Computed values

[r²SCAN+rVV10 with independent particles and HSE06's gap] In3Ta3O6(BO3)2 [P-62m]: electronic permittivity by independent particles = 5.22, spread of the onset of absorption between polarisations = 0.23 eV, limiting solar efficiency of a film 500 nm thick = 4.4 %, absorption coefficient at 589 nm = 0.00 per μm